{"formula": "VRu", "case": "film with its surfaces parallel to the (110) planes, about 13 Å thick", "xc": "DFT-r2SCAN", "electronic DOS in a window of about ±0.2 eV centered on the Fermi energy [states/eV per atom]": 1.251}
{"formula": "Hf4AuZnC2", "sg": "P-6m2, hexagonal", "case": "(11-20) surface plane, 8.1 Å film", "xc": "DFT-HSE06", "remark": "doubtful: it includes the strain energy of another functional's geometry", "E_surf [J/m²]": 2.07}
{"formula": "Co2AgAl4", "sg": "R3m", "case": "(11-20) surface, 5.6 Å film", "xc": "DFT-PBEsol", "calculated bandgap [eV]": 0.00}
{"formula": "Ag6Cu", "sg": "R-3, rhombohedral", "case": "(10-11) surface plane, 14.2 Å film", "xc": "vdW-DF2", "calculated bandgap [eV]": 0.00}